PbSnTe2 in Pmmn by revM06 → calculated band-gap energy 2.03 eV
CdSbO2Cl in P21/m by HSE06 → calculated band-gap energy 3.49 eV
ordered Zr<sub>0.5</sub>Hf<sub>0.5</sub>N in Pmmn, orthorhombic, lattice fixed to that of ZrTiN<sub>2</sub> by r2SCAN → calculated band-gap energy 0.00 eV
SnGe2Pb5 in R3m by HSE06 → calculated band-gap energy 0.00 eV